Computed values

[DFT (r2SCAN)] BaThI6 (R-3): crystal density = 4.65 g/cm3, formation energy with respect to competing phases = 30 meV/atom, cohesive energy Ec = 3.58 eV atom⁻¹
[DFT-PBE] VB4 (Immm): crystal density = 3.98 g/cm3, cohesive energy Ec = 6.38 eV atom⁻¹, electronic DOS g(EF) = 0.33 per eV per atom
[r2SCAN+U] titanium dioxide (Fd-3m), spin-paired calculation: crystal density = 3.60 g/cm3; vs expt.: TiO2 (rutile, P42/mnm): density 4.25 g/cm³
[r2SCAN+rVV10] CaCoSi (P4/nmm): crystal density = 3.75 g/cm3, formation energy with respect to competing phases = 19 meV/atom, cohesive energy Ec = 4.48 eV atom⁻¹, electronic DOS g(EF) = 0.48 per eV per atom
[DFT (r2SCAN)] MgCoRuSn (F-43m): crystal density = 8.37 g/cm3, cohesive energy Ec = 4.07 eV atom⁻¹, electronic DOS g(EF) = 0.288 per eV per atom
[r2SCAN+U] K2CoPdF6 (P4/mmm): crystal density = 4.10 g/cm3
[DFT (r2SCAN)] Li6NiN3 (Cmcm): crystal density = 2.29 g/cm3, cohesive energy Ec = 3.16 eV atom⁻¹, electronic DOS g(EF) = 0.16 per eV per atom
[DFT (r2SCAN)] Li2SO4·H2O (P21): crystal density = 2.08 g/cm3, formation energy with respect to competing phases = -2 meV/atom, cohesive energy Ec = 4.24 eV atom⁻¹; vs expt.: density 2.06 g/cm³ (monoclinic)
[DFT (r2SCAN)] Mn2FeSb2 (P3m1): crystal density = 7.38 g/cm3, cohesive energy Ec = 3.28 eV atom⁻¹, electronic DOS g(EF) = 0.535 per eV per atom
[DFT (r2SCAN)] LaNi3Cu2As3 (Cmcm): crystal density = 8.02 g/cm3, cohesive energy Ec = 4.34 eV atom⁻¹, electronic DOS g(EF) = 0.56 per eV per atom
[DFT (r2SCAN)] Hf3Ti2Si3 (P63/mcm): crystal density = 8.77 g/cm3, formation energy with respect to competing phases = -20 meV/atom, cohesive energy Ec = 6.17 eV atom⁻¹, electronic DOS g(EF) = 0.40 per eV per atom
[DFT (r2SCAN)] TlBa2BiO6 (Fm-3m): crystal density = 8.19 g/cm3, formation energy with respect to competing phases = 20 meV/atom, cohesive energy Ec = 4.39 eV atom⁻¹, electronic DOS g(EF) = 0.10 per eV per atom